DFT results

formula, space group, case, lab value, functional, remark, result
Cd2Zn3S2Se3, Imm2, -, -, PET-OMAD-S+D3(BJ) (machine-learned potential), without LO-TO splitting, top zone-centre optical mode 308 1/cm
Mg2LaAu4Zn(11-20) slab, R-3m, 6.8 Å film, -, r²SCAN, -, surface formation energy 0.95 J/m2
β′-MoO3, -, -, MoO3 (Pnma): band gap = 2.9 eV (direct), HSE06, doubtful, calculated largest energy gap near the Fermi level 2.680 eV; calculated energy gap between occupied and unoccupied states 2.680 eV
ZrPtNiPd3, R3m, -, -, PBEsol, -, formation energy -0.45 eV atom⁻¹
Sr2CaWN4, Pmn21, "tantalum atom occupying a tungsten lattice site, 1 in 4", -, vdW-DF-cx, "doubtful: the moment doesn't fit the electron count, so bands are partly filled on this k-mesh", calculated largest energy gap near the Fermi level 2.031 eV; calculated energy gap between occupied and unoccupied states 0.000 eV
Ti4Ta2C5(1 1 0) slab, C2/m, 8.8 Å film, -, AM05, doubtful: it includes the strain energy of another functional's geometry, surface formation energy 3.29 J/m2
SnGeSi6, P3m1, "Ga substituting for Ge, 1 in 4", -, HSE06, -, substitution energy 0.39 eV
LaCuZnGa2(1 0 0) slab, I-4m2, 4.3 Å film, -, r2SCAN+SOC, -, density of states N(E) averaged over approximately EF ± 0.2 eV 0.798 states/eV per atom
MgYSn2, I4/mmm, "neutral interstitial tin, 36-atom cell, from the pure elements", -, PBEsol, doubtful, E_form 1.78 eV
Co2NiAl, I-4m2, "(100) surface, 5.4 Å film", -, r²SCAN, -, total magnetic moment per atom 0.94 μB/atom
AuCoO2, P63/mmc, -, -, r²SCAN, -, calculated largest energy gap near the Fermi level 0.625 eV; calculated energy gap between occupied and unoccupied states 0.625 eV
SrCaScCuO6, F-43m, -, -, SevenNet-0 (machine-learned potential), -, formation energy -2.08 eV atom⁻¹
InGa4NAs4(11-20) slab, R3m, 5.9 Å film, -, r²SCAN, -, surface formation energy 0.74 J/m2
NiSbO4, I41md, -, -, r²SCAN, -, formation energy -1.33 eV atom⁻¹
AuCuS4, P2/c, -, -, LDA, -, calculated VBM–CBM gap 0.21 eV
HfPtGe, Pnma, "neutral Pt interstitial, 24-atom cell, from the pure elements", -, rSCAN, doubtful: it includes the strain energy of another functional's geometry, E_form 4.25 eV
BaAgInP2(1 1 0) slab, C2/m, 8.1 Å film, -, MS-B86bl, doubtful: it includes the strain energy of another functional's geometry, surface formation energy 0.45 J/m2
CaPbMoO5, Imm2, -, -, HSE06, -, calculated VBM–CBM gap 3.41 eV
ZrTi4NbN6, P3m1, "neutral vacancy on the nitrogen sublattice (site 4 of 6), 48-atom cell, from the pure elements", -, vdW-DF2, doubtful: it includes the strain energy of another functional's geometry, E_form 2.61 eV
PtTa2S6, C2/m, "antimony atom occupying a sulfur lattice site (site 2 of 3), 1 in 18", -, vdW-DF-cx, doubtful: it includes the strain energy of another functional's geometry, substitution energy 2.52 eV
Ti6BP2(10-10) slab, P-62m, 5.6 Å film, -, HSE06, doubtful: it includes the strain energy of another functional's geometry, surface formation energy 2.50 J/m2
Li4SrAs2(11-20) slab, R-3m, 8.7 Å film, -, LDA, -, VBM depth below vacuum 3.89 eV
TiRh3, Pm-3m, "bismuth atom occupying a titanium lattice site, 1 in 8", -, r²SCAN, doubtful, substitution energy 2.86 eV
Mg5ZnGa4(1 1 0) slab, P4/mmm, 9.3 Å film, -, HISS, -, calculated VBM–CBM gap 0.00 eV